Simulation summary

Al₆Co₅Pt (space group Cmmm, no. 65) was studied in PET-OMat-S (machine-learned potential), where its compression modulus equals 170 GPa. Ti2InGa (space group P4/mmm) was studied in r2SCAN, where its volume per atom equals 17.2 Å3/atom. Within PBEsol, Hf₂Mn₂CSi₂ (space group I4/mmm, no. 139) is found to have a ΔH_f of -0.68 eV/atom. Within rev-vdW-DF2, Sn₂ZrS₄Se₂ (space group Cm, no. 8) (ε_[010] = +1.6%, uniaxial) is found to have a ΔE vs. the undeformed cell of 1.901 meV atom⁻¹ and an applied uniaxial stress (σ > 0 for tension) of 1.588 GPa. Within LDA, Ti₂CaSrO₆ (space group P4/mmm, no. 123) is found to have a theoretical min. direct gap of 2.049 eV. Within r2SCAN+D3(BJ), TaHf₃S₂Te₅Se (space group Pm, no. 6) ((010) biaxial strain, ε = +3%) is found to have a unit-cell edge length a of 9.400 angstrom, a length of lattice vector b of 3.728 angstrom, a c of 9.834 angstrom, a density ρ of 7.216 g cm⁻³, a mean nearest-neighbour distance of 2.677 angstrom and a minimum first-shell distance around Ta of 2.590 angstrom. GeMn₂F₆ (space group P3̄1m, no. 162) was studied in HLE17, where its theoretical bandgap energy equals 4.17 eV. Within EAM (force field), Co4Pd4Ni (space group I4/mmm) is found to have a lowest optical-branch frequency at the BZ center (negative for an imaginary mode) of 110.7 1/cm. Within r2SCAN+D3(BJ), TiP₂O₆F₂ (space group P3̄, no. 147) (under 0.5 GPa pressure) is found to have a theoretical bandgap energy of 3.62 eV. Within PBEsol+DMFT, FeIr4 (space group C2/m) is found to have a largest persistent d-electron local moment in the paramagnet of 1.280 Bohr magnetons, a largest instantaneous d-electron local moment of 2.189 Bohr magnetons and a quasiparticle mass enhancement of 1.756. Co₂AgNaO₃ (space group C2/c, no. 15) was studied in r2SCAN, where its net magnetization equals 0.00 μB/atom. Within PBEsol, Fe₂RuSr₃O₉ (space group P3̄m1, no. 164) ((112̄0) biaxial strain, ε = -0.5%) is found to have a net magnetization of 0.64 μB/atom.